DFT results

crystal & symmetry & case & functional & remark & log₁₀ solubility of Ar (Ar/host atomic ratio) at 100 °C & log₁₀ solubility of Ar (Ar/host atomic ratio) at 400 °C & log₁₀ solubility of Ar (Ar/host atomic ratio) at 800 °C \\
\hline
cubic RhAl & Pm-3m & point defect Ar_i, argon pressure of 1 bar, provided no compound is formed & r²SCAN+rVV10 on rescaled r²SCAN geometries & not checked against measurements; the small cell strains the interstitial, raising its energy & -186.9 & -106.4 & -69.1 \\
hexagonal Ti & P63/mmc & point defect Ar_i, argon pressure of 1 bar, provided no compound is formed & r²SCAN+rVV10 on rescaled r²SCAN geometries & not checked against measurements & -87.8 & -51.8 & -35.0 \\